First-principles data

We ran r2SCAN+U on triclinic NiTa2Te2O10 in P-1 and found that its mean Bader basin volume V_Bader of Ni is 9.2 Å^3, its mean Bader basin volume V_Bader of Ta is 9.3 Å^3, its mean Bader basin volume V_Bader of Te is 16.2 Å^3 and its mean Bader basin volume V_Bader of O is 12.9 Å^3.
When tetragonal Li2BaHfS4 in I-42m is calculated with r2SCAN, the mean Bader basin volume V_Bader of Li is 4.1 Å^3, the mean Bader basin volume V_Bader of Ba is 26.9 Å^3, the mean Bader basin volume V_Bader of Hf is 14.3 Å^3 and the mean Bader basin volume V_Bader of S is 35.7 Å^3.
When rhombohedral Li2PdTeO6 in R3 is calculated with r2SCAN, the mean Bader basin volume V_Bader of Li is 3.2 Å^3, the mean Bader basin volume V_Bader of Pd is 10.9 Å^3, the mean Bader basin volume V_Bader of Te is 8.7 Å^3 and the mean Bader basin volume V_Bader of O is 13.7 Å^3.
We ran r2SCAN on monoclinic MgAlO(AsO4) in C2/c and found that its mean Bader basin volume V_Bader of Mg is 5.1 Å^3, its mean Bader basin volume V_Bader of Al is 3.2 Å^3, its mean Bader basin volume V_Bader of As is 7.7 Å^3 and its mean Bader basin volume V_Bader of O is 14.7 Å^3.
When orthorhombic LiYb4AuO8 in Cmmm is calculated with r2SCAN, the mean Bader basin volume V_Bader of Li is 3.0 Å^3, the mean Bader basin volume V_Bader of Yb is 12.2 Å^3, the mean Bader basin volume V_Bader of Au is 16.2 Å^3 and the mean Bader basin volume V_Bader of O is 12.6 Å^3.
We ran r2SCAN on monoclinic Y6C3S in P2_1/m and found that its mean Bader basin volume V_Bader of Y is 19.9 Å^3, its mean Bader basin volume V_Bader of C is 21.5 Å^3 and its mean Bader basin volume V_Bader of S is 28.2 Å^3.
We ran r2SCAN+rVV10 on Be(BH4)2 in C2/c and found that its mean Bader basin volume V_Bader of Be is 1.8 Å^3, its mean Bader basin volume V_Bader of B is 3.6 Å^3 and its mean Bader basin volume V_Bader of H is 9.5 Å^3.
When monoclinic GeCl2·2H2O in P2_1/c is calculated with r2SCAN+rVV10, the mean Bader basin volume V_Bader of Ge is 21.2 Å^3, the mean Bader basin volume V_Bader of O is 16.1 Å^3, the mean Bader basin volume V_Bader of H is 1.7 Å^3 and the mean Bader basin volume V_Bader of Cl is 30.8 Å^3.